First-principles data

## Cs₂ZrCl₆(111) covered by V₃Sn(111)
r2SCAN+rVV10 with HSE06 band edges results
remark: this method failed a lab check: a barrier's change between two metals on one substrate
electron barrier: 0.723 eV
hole barrier: 4.20 eV

## ZnV₂O₆(001) covered by Zr(10-10)
r2SCAN+rVV10 with HSE06 band edges results
remark: this method failed a lab check: a barrier's change between two metals on one substrate
electron barrier: 0.469 eV
hole barrier: 3.11 eV

## P6/mmm MgB2(0001) on Pmc21 InGaN2(100) [wurtzite (11-20)]
r2SCAN+rVV10 with HSE06 band edges results
remark: this method failed a lab check: a barrier's change between two metals on one substrate
electron barrier: -0.497 eV
hole barrier: 2.09 eV

## MgPSe₃(0001) covered by Ni(111)
r2SCAN+rVV10 with HSE06 band edges results
remark: this method failed a lab check: a barrier's change between two metals on one substrate
electron barrier: 1.57 eV
hole barrier: 1.43 eV